DFT results

chalcopyrite ZnSiSb2, under biaxial strain of +0.5% in the (100) plane; HSE06 hybrid DFT; lowest optical phonon at the zone centre (negative if imaginary): 59.98 cm⁻¹
Hf-Zr-Cu compound HfZr2Cu (#123), under biaxial strain of +1.6% in the (001) plane, other dimensions fixed; r2SCAN meta-GGA (remark: without LO-TO splitting); highest zone-center phonon frequency: 166 cm⁻¹
GaAl4As4Sb (I-4m2); PET-OMat-S (machine-learned potential); shear modulus (Hill average): 36.18 GPa; Young's modulus (Hill average): 90.75 GPa; elastic constant C11: 116.1 GPa; elastic constant C12: 23.70 GPa; elastic constant C13: 44.87 GPa; elastic constant C33: 94.04 GPa
terbium cobalt boride (TbCo2B2) (#139); r2SCAN meta-GGA (remark: not the ground state); volume: 11.7 Å³ per atom
strontium calcium indium nitride (Sr2CaInN) (#123); r2SCAN meta-GGA; lattice constant a: 5.320 Å; lattice constant c: 4.886 Å; density: 4.133 g/cm³; mean distance to the nearest neighbour: 2.764 Å
NaLi3Te2 (P-4m2); PBEsol+D3; formation energy: -0.98 eV per atom
CsRbNa2Cd2O4 (Cm); MACE-MPA-0 (machine-learned potential); formation energy: -1.25 eV per atom
Pb3Sn2GeTe6 (#1); DFT (PBEsol); transverse speed of sound in a polycrystal: 1.865 km/s; elastic Debye temperature: 194.8 K
ordered Ga0.25Al0.75Sb (#115); evGW0@PBEsol; calculated band gap: 1.45 eV
Ti-Pt-Al compound TiPt4Al (#65), under biaxial strain of +1% in the (001) plane; LAK; density of states within about 0.2 eV of the Fermi level: 0.397 states/eV per atom
SrRh2As2 (P3221); PET-MAD-S 1.6 (machine-learned potential); elastic constant C44: 41.76 GPa; Poisson's ratio (Hill average): 0.354; longitudinal speed of sound in a polycrystal: 4.469 km/s; transverse speed of sound in a polycrystal: 2.125 km/s; elastic Debye temperature: 259.4 K
lanthanum titanium germanide (LaTi2Ge4) (#139); DFT (PBEsol); lowest optical phonon at the zone centre (negative if imaginary): 65.97 cm⁻¹; resistivity from phonons at 300 K (in the basal plane): 43.27 μΩ cm; resistivity from phonons at 300 K (along c): 58.63 μΩ cm; electron-phonon coupling constant λ: 0.492; electrons' mean free path at 300 K: 4.407 nm
cesium lead bromide (CsPbBr3) (#167); r2SCAN meta-GGA; formation energy: -1.61 eV per atom
H3SBr (#160), uniaxially strained by +3% along [1-100], zero transverse strain; r2SCAN+D4; energy relative to the unstrained cell: 1.405 meV/atom; uniaxial stress, positive in tension: 1.012 GPa
CaC4S4 (#141); DFT (PBEsol); formation energy: 0.05 eV per atom
Ti3C2N (#164), +0.8% axial strain in the [1-100] direction; GFN1-xTB (tight binding) (remark: without LO-TO splitting); highest zone-center phonon frequency: 556 cm⁻¹
HgPb5Se3Te3 (#156); HSE06 hybrid DFT (remark: without LO-TO splitting); highest zone-center phonon frequency: 139 cm⁻¹
cadmium lead oxide (CdPbO3) (#148), same cell size and shape as CdSnO3; SevenNet-0 (machine-learned potential); lowest optical phonon at the zone centre (negative if imaginary): 83.67 cm⁻¹
LiCsGeF6 (#149), under biaxial strain of +1.5% in the (0001) plane; SevenNet-l3i5 (machine-learned potential); lowest optical phonon at the zone centre (negative if imaginary): 50.64 cm⁻¹
GaInCu2MgS5 (#8); M06-2X; calculated band gap: 4.39 eV
ordered Cd0.6Hg0.4Se (#160), under biaxial strain of -1% in the (10-10) plane; DFT (PBEsol); volume: 28.2 Å³ per atom
ordered CdSn0.5Si0.5P2 (#82), under biaxial strain of -2.4% in the (110) plane; r2SCAN meta-GGA; lowest optical phonon at the zone centre (negative if imaginary): 60.24 cm⁻¹; mean electronic relative permittivity: 10.02; long-wavelength refractive index (mean over directions): 3.166
LaNiAs (P63/mmc); SevenNet-0 (machine-learned potential); volume: 20.8 Å³ per atom
Ag2ZnSnS3Se (Cm); LAK; formation energy: -0.57 eV per atom
RbKNaP (F-43m); DFT (PBEsol); volume: 27.7 Å³ per atom
GeSiC (#44), -3% axial strain in the [100] direction; r2SCAN meta-GGA; volume: 14.0 Å³ per atom
Ir4Sb4TeSe3 (R3); DFT (PBEsol); lowest optical phonon at the zone centre (negative if imaginary): 93.66 cm⁻¹; mean electronic relative permittivity: 19.07; long-wavelength refractive index (mean over directions): 4.366
PbHg4Se2Te3 (I-4m2); HSE06 hybrid DFT; volume: 35.1 Å³ per atom
cobalt silicide (Co3Si) (#221), under biaxial strain of -0.75% in the (111) plane; r2SCAN meta-GGA; net magnetic moment: 1.10 μB per atom
platinum boride (Pt3B2) (#167); PET-OMAD-S (machine-learned potential); elastic constant C44: 124.9 GPa; Poisson's ratio (Hill average): 0.353; longitudinal speed of sound in a polycrystal: 4.697 km/s; transverse speed of sound in a polycrystal: 2.238 km/s; elastic Debye temperature: 326.5 K
Sr-Ag-Sn compound Sr2AgSn3 (#8); rev-vdW-DF2; density of states within about 0.2 eV of the Fermi level: 0.500 states/eV per atom
indium(I) sulfide (In2S) (#63); HSE06 hybrid DFT; density of states within about 0.2 eV of the Fermi level: 0.153 states/eV per atom